First-principles data

* Ga-Zn-O in the amorphous phase (Ga:Zn at. ratio 2:1), O atom (bonded to 2 Ga and 1 Zn; 2.64 Å from the defect) at interstitial H (charge -1; as a hydroxyl; nearest metals Ga at 2.4 Å, Ga at 2.4 Å, Ga at 2.6 Å, Ga at 2.9 Å and Ga at 3.0 Å): HSE06 on r²SCAN geometries (remark: such values missed their lab check; a learned potential made the glass; metals trap two of the electrons; includes a lasting rearrangement of the glass) quadrupole coupling C_Q of ¹⁷O 4.85 MHz
* amorphous In-Ga-Zn oxide (In:Ga:Zn = 3:1:1), O atom (bonded to 2 In, 1 Ga and 1 Zn at 1.96 to 2.28 Å), defect-free, quenched sample 8: LAK on r²SCAN geometries (remark: such values missed their lab check; a learned potential made the glass) quadrupole coupling C_Q of ¹⁷O -1.25 MHz
* Ga-Zn-O in the amorphous phase (Ga:Zn at. ratio 1:5), O atom (bonded to 4 Zn; 2.97 Å from the defect) at an O vacancy (charge +2; the missing O was bonded to 5 Zn; nearest metals Zn at 2.3 Å, Zn at 2.3 Å, Zn at 2.4 Å, Zn at 2.6 Å and Zn at 2.7 Å): HSE06 on r²SCAN geometries (remark: such values missed their lab check; a learned potential made the glass; includes a lasting rearrangement of the glass) quadrupole coupling C_Q of ¹⁷O 2.85 MHz
* In-Ga-O in the amorphous phase (In:Ga at. ratio 3:1), O atom (bonded to 2 In and 1 Ga; 3.95 Å from the defect) at an O vacancy (charge 0; the missing O was bonded to 3 In; nearest metals In at 1.6 Å, In at 1.8 Å, In at 2.3 Å, Ga at 3.6 Å and In at 3.8 Å): LAK on r²SCAN geometries (remark: such values missed their lab check; a learned potential made the glass) quadrupole coupling C_Q of ¹⁷O 5.17 MHz
* amorphous Ga2O3, O atom (bonded to 3 Ga; 3.86 Å from the defect) at interstitial H (charge +1; as a hydroxyl; nearest metals Ga at 2.3 Å, Ga at 2.4 Å, Ga at 2.4 Å, Ga at 2.5 Å and Ga at 2.9 Å): HSE06 on r²SCAN geometries (remark: such values missed their lab check; a learned potential made the glass) quadrupole coupling C_Q of ¹⁷O 5.48 MHz
* amorphous In-Zn oxide (In:Zn = 1:1), O atom (bonded to 2 In and 2 Zn; 2.88 Å from the defect) at interstitial H (charge -1; as H on metal; nearest metals In at 1.9 Å, Zn at 2.0 Å, In at 2.2 Å, In at 3.0 Å and In at 3.4 Å): HSE06 on r²SCAN geometries (remark: such values missed their lab check; a learned potential made the glass; usually not the lowest form at this charge; includes a lasting rearrangement of the glass; the sign means little, as η is near 1) quadrupole coupling C_Q of ¹⁷O -3.29 MHz
* In-Zn-O in the amorphous phase (In:Zn at. ratio 1:2), O atom (bonded to 1 In and 2 Zn; 3.70 Å from the defect) at interstitial H (charge -1; as a hydroxyl; nearest metals Zn at 2.5 Å, Zn at 2.5 Å, In at 2.7 Å, In at 2.9 Å and Zn at 3.0 Å): LAK on r²SCAN geometries (remark: such values missed their lab check; a learned potential made the glass; it may ionize in a larger cell; metals trap two of the electrons, and in HSE06 such forms are almost never as stable as charge +1; includes a lasting rearrangement of the glass) quadrupole coupling C_Q of ¹⁷O 4.99 MHz
* amorphous In-Ga-Zn oxide (In:Ga:Zn = 2:3:1), O atom (bonded to 2 In and 1 Ga; 2.85 Å from the defect) at an O vacancy (charge +2; the missing O was bonded to 2 In, 1 Ga and 1 Zn; nearest metals In at 2.3 Å, Zn at 2.3 Å, In at 2.9 Å, Ga at 2.9 Å and Ga at 3.4 Å): r2SCAN (remark: such values missed their lab check; a learned potential made the glass) quadrupole coupling C_Q of ¹⁷O 5.10 MHz, field-gradient asymmetry η 0.70